Computed values

DFT (LDA) gives an antiparallel bilayer of WS2 on MoS2 in AbA BaB stacking (sites lettered from the bottom, anions in capitals, strained to a common lattice, doped by two symmetric gates, carriers at 300 K, atoms held fixed) (remark: not checked against measurements; rough if the carriers fill a light pocket) a Fermi level minus the valence band maximum with 3×10¹³ holes per cm² of -75 meV, a Fermi level minus the valence band maximum with 1×10¹³ holes per cm² of -12 meV, a Fermi level minus the valence band maximum with 0.3×10¹³ holes per cm² of 29 meV, a Fermi level minus the conduction band minimum with 0.3×10¹³ electrons per cm² of -79 meV, a Fermi level minus the conduction band minimum with 1×10¹³ electrons per cm² of -45 meV and a Fermi level minus the conduction band minimum with 3×10¹³ electrons per cm² of -10 meV. DFT (LDA) predicts that AbbA-BccB-CaaC-stacked 3-layer InSe (sites labeled bottom to top, uppercase for anions, carriers induced equally by top and bottom gates, Fermi-Dirac occupations at 300 K, frozen geometry) (remark: not checked against measurements; rough if the carriers fill a light pocket) has a Fermi level minus the valence band maximum with 3×10¹³ holes per cm² of 15 meV, a Fermi level minus the valence band maximum with 1×10¹³ holes per cm² of 51 meV, a Fermi level minus the valence band maximum with 0.3×10¹³ holes per cm² of 84 meV, a Fermi level minus the conduction band minimum with 0.3×10¹³ electrons per cm² of 73 meV, a Fermi level minus the conduction band minimum with 1×10¹³ electrons per cm² of 155 meV and a Fermi level minus the conduction band minimum with 3×10¹³ electrons per cm² of 431 meV.